{"formula": "low-density amorphous InGaZnO4 (5.53 g/cm³)", "case": "O atom (bonded to 3 Ga at 1.84 to 1.97 Å), quenched structure 3, no defects", "xc": "LAK on r2SCAN geometries", "remark": "such values missed their lab check; a learned potential made the glass", "electric quadrupole coupling constant C_Q of the O-17 nucleus [MHz]": 4.14}